Calculations on CsBi2F7 [Cmm2] with DD-RSH-CAM with spin-orbit coupling yield a calculated E_g of 6.85 eV. Calculations on mercury amide chloride (Hg(NH2)Cl) [Pmma] with r2SCAN+rVV10 yield a calculated E_g of 2.94 eV. With hybrid DFT (HSE06), we obtain for SrMgGe [Pnma] a calculated E_g of 0.36 eV. With DD-r2SCANH with spin-orbit coupling, we obtain for BaPbW2O8 [P2] a calculated E_g of 4.75 eV. With hybrid DFT (HSE06), we obtain for Ca4Ti3GeO12 [P21/c] a calculated E_g of 4.30 eV. With DD-RSH-CAM with spin-orbit coupling, we obtain for indium oxide iodide (InOI) [Pmmn] a calculated E_g of 2.51 eV. With DFT (r2SCAN), we obtain for RbPN2 [Cmce] a calculated E_g of 3.77 eV. With hybrid DFT (HSE06), we obtain for KLaSnSe3 [Pnma] a calculated E_g of 1.35 eV. Calculations on caesium tetrafluoroaluminate (CsAlF4) [P-62m] with hybrid DFT (HSE06) yield a calculated E_g of 9.33 eV. With r2SCAN+rVV10, we obtain for lithium trifluoroberyllate (LiBeF3) [Cc] a calculated E_g of 8.40 eV. With DFT (r2SCAN), we obtain for delafossite LuAgO2 a calculated E_g of 2.48 eV. With DFT-PBEsol, we obtain for Sc2BeHg [Fm-3m] a calculated E_g of 0.00 eV. Calculations on LaPt2CdIn [I-4m2] with DFT (r2SCAN) yield a calculated E_g of 0.00 eV. Calculations on TiNbSbO6 [P21/c] with hybrid DFT (HSE06) yield a calculated E_g of 3.13 eV. Measurements on PbSnS2 (Pnma) find an optical gap of 1.05 eV. With hybrid DFT (HSE06), we obtain for PbSnS2 [P21/m] a calculated E_g of 1.21 eV. Calculations on dipotassium peroxide (K2O2) [Cmce] with hybrid DFT (HSE06) yield a calculated E_g of 4.12 eV. With G0W0 with spin-orbit coupling, we obtain for Bi2O2Se [P-3] a calculated E_g of 1.95 eV. With r2SCAN+rVV10, we obtain for In3Sn4P3S4 [P1] a calculated E_g of 1.03 eV. Calculations on NaRhF4 [Cmmm] with hybrid DFT (HSE06) yield a calculated E_g of 3.36 eV. In experiments on SnO2 (P42/mnm), the band gap is 3.7 eV (rutile). With hybrid DFT (HSE06), we obtain for cassiterite (tin(IV) oxide) a calculated E_g of 2.92 eV. With hybrid DFT (HSE06), we obtain for Sn2(BO3)Br [P321] a calculated E_g of 3.28 eV. With hybrid DFT (HSE06), we obtain for K2BeZnP2 [Pmmn] a calculated E_g of 1.63 eV. Calculations on BaPd [Cmcm] with DFT (r2SCAN) yield a calculated E_g of 0.00 eV. Experiment gives AgCl (Fm-3m) a band gap of 3.3 eV (rock-salt, indirect). With DD-r2SCANH with spin-orbit coupling, we obtain for rocksalt silver monochloride a calculated E_g of 3.22 eV.